r2SCAN+rVV10//rev-vdW-DF2 run on the reaction MoO2(acac)2* → MoO(acac)2* + O* on Mo(110) precovered with 5.7 CH3 per nm², 1.75 nm² cell, acac: acetylacetonate (remark: the same calculation in rev-vdW-DF2 missed its lab check on clean surfaces' barriers; no saddle, and the path may rise further) finished: peak energy of the proposed reaction pathway with respect to the adsorbed reactant = 0.26 eV, maximum energy along the proposed reaction path, relative to the gas-phase reactant = -4.08 eV
optB88-vdW//rev-vdW-DF2 run on the reaction Ir(cyclo[C(CH2CH2)CHCHCHCH])(cod)* → Ir(cod)* + cyclo[C(CH2CH2)CHCHCHCH]* on Ir(100), cod: 1,5-cyclooctadiene (remark: the same calculation in rev-vdW-DF2 missed its lab check; an adsorbate's ring lies on the surface, and has nearly left its metal; close to its periodic image, so may depend on the cell's size; the barrier may be far too high, as the path may not begin at the reactant's lowest pose; no saddle, as the path falls straight to the products) finished: peak energy of the proposed reaction pathway with respect to the adsorbed reactant = 0.54 eV
optB88-vdW//rev-vdW-DF2 run on the reaction AlI3* → AlI2* + I* on Al/Rh-terminated RhAl(110) precovered with 4.9 I per nm², 1.01 nm² cell (remark: the same calculation in rev-vdW-DF2 missed its lab check on clean surfaces' barriers; an adsorbed state may be short-lived; the barrier may be too high, as the path starts above the reactants' lowest state; no saddle, and the path may rise further) finished: peak energy of the proposed reaction pathway with respect to the adsorbed reactant = 0.43 eV
rev-vdW-DF2 run on the reaction Mo(PF3)4* → Mo(PF3)3* + PF3* on Mo/Si-terminated tetragonal MoSi2(110) (remark: this method missed its lab check; an earlier saddle may be higher; no saddle was found on the path) finished: peak energy of the proposed reaction pathway with respect to the adsorbed reactant = 0.32 eV